First-principles data

Formula  Symmetry  Method  Result
Ac2Cu2O5  Ima2  r²SCAN+U  calculated band gap 0.88 eV
scheelite-type LiBiF4  -  r2SCAN  shear modulus 27 GPa; Young's modulus 72 GPa
Cu2In9O2N6  I-4m2, no. 119  r2SCAN  volume 16.1 Å³/atom
Sc7Al intermetallic  P-6m2, no. 187  r2SCAN  bulk modulus 60 GPa
Na2NbSe3 (sodium niobium selenide)  C2/m, no. 12  HSE06  calculated band gap 1.04 eV
DyS2 (dysprosium sulfide)  P21/c, no. 14  r²SCAN+rVV10  shear modulus 53 GPa; Young's modulus 133 GPa
BaPd5 intermetallic  P6/mmm, no. 191  r2SCAN  volume 19.3 Å³/atom
K5Li2Sr2Te3 (potassium lithium strontium telluride)  P-3m1, no. 164  PBEsol  bulk modulus 9 GPa